The 15 non-hydroxyl O atoms (those within 4 Å of the defect) at interstitial H (charge +1; as a hydroxyl; nearest metals Zn at 2.5 Å, Ga at 2.5 Å, Ga at 2.6 Å, Zn at 2.6 Å and Ga at 2.7 Å) in amorphous InGaZnO_x (In/Ga/Zn molar ratio 1/4/1) was studied in r²SCAN (remark: not checked against measurements; a learned potential made the glass; without the cell's charged background, about 0.2 eV higher per unit of positive charge), where its mean initial-state O 1s binding-energy shift (relative to the same atoms without the defect) equals 0.13 eV.
Within r²SCAN, the 19 O atoms (those within 4 Å of the defect) at an O vacancy with one H 2.9 Å away (charge -1; as H on metal; the missing O was bonded to 4 Ga; the metals nearest to the vacant site are Ga at 1.4 Å, Ga at 1.5 Å, Ga at 2.4 Å, Ga at 3.5 Å and Ga at 3.8 Å) in a-InGaO (In:Ga = 1:5) (remark: not checked against measurements; a learned potential made the glass; metals trap two of the electrons, and in HSE06 such forms are almost never as stable as charge +1; without the cell's charged background, about 0.2 eV higher per unit of positive charge) is found to have a mean initial-state O 1s binding-energy shift (relative to the same atoms without the defect) of -0.20 eV.
The 12 O atoms (those within 4 Å of the defect) at an O vacancy (charge 0; the missing O was bonded to 4 In; nearest metals In at 1.8 Å, In at 2.1 Å, In at 2.4 Å, In at 2.6 Å and In at 3.8 Å) in amorphous InGaZnO_x (In/Ga/Zn molar ratio 3/1/1) was studied in r²SCAN (remark: not checked against measurements; a learned potential made the glass), where its mean initial-state O 1s binding-energy shift (relative to the same atoms without the defect) equals 0.07 eV.
Within r²SCAN, the 12 O atoms (those within 4 Å of the defect) at an O vacancy (charge +2; the missing O was bonded to 2 Ga and 2 Zn; nearest metals Ga at 2.1 Å, Zn at 2.2 Å, Zn at 2.3 Å, Ga at 2.4 Å and In at 3.4 Å) in a-InGaZnO4 model prepared by cooling at 3 K/ps (remark: not checked against measurements; a learned potential made the glass; without the cell's charged background, about 0.2 eV higher per unit of positive charge) is found to have a mean initial-state O 1s binding-energy shift (relative to the same atoms without the defect) of 0.34 eV.
The 12 O atoms (those within 4 Å of the defect) at an O vacancy (charge +2; the missing O was bonded to 1 Ga and 2 Zn; nearest metals Zn at 2.0 Å, Zn at 2.7 Å, Ga at 2.7 Å, Zn at 2.8 Å and Zn at 3.0 Å) in a-GaZnO (Ga:Zn = 1:5) was studied in r²SCAN (remark: not checked against measurements; a learned potential made the glass; includes a lasting rearrangement of the glass; without the cell's charged background, about 0.2 eV higher per unit of positive charge), where its mean initial-state O 1s binding-energy shift (relative to the same atoms without the defect) equals 0.20 eV.